First-principles data

Al(C2H5)2(acac) adsorbed on Al/Ir-terminated IrAl(110), acac: acetylacetonate by rev-vdW-DF2 (remark: a bond is so stretched that an adsorbate may be little more than its pieces) -> intramolecular Al–C bond length of the adsorbed species 1.98 Å, length of the longest C-C bond within the adsorbed species 1.54 Å, longest Al-O bond length in the adsorbate 1.86 Å, longest C-O bond length in the adsorbate 1.46 Å
Al(CH₃)₂Cl on Al-terminated theta-phase CuAl₂(001) with a preadsorbed CH₃ density of 6.8 × 10¹⁴ cm⁻², in-plane cell area 1.46 nm² by rev-vdW-DF2 (remark: the surface itself rearranges) -> intramolecular Al–C bond length of the adsorbed species 1.96 Å, intramolecular Al–Cl bond length of the adsorbed species 2.16 Å